Calculated properties

When the reaction Ca-O + H2 → Ca-H + H-O of one molecule with one Ca-O bond in glassy CaMgSi<sub>2</sub>O<sub>6</sub> (at one 2.45 Å bond picked for a low product, with the attacked Ca bonded to 5 O, and the leaving O to 1 Si, 1 Mg and 1 Ca at angles of 98° and 137° to the bond, before the molecule comes) is calculated with r2SCAN+rVV10 (remark: a learned potential made the glass), the atoms-in-molecules (AIM) charge on the Ca undergoing attack is 1.66 e and the net Bader charge on the departing O is -1.62 e.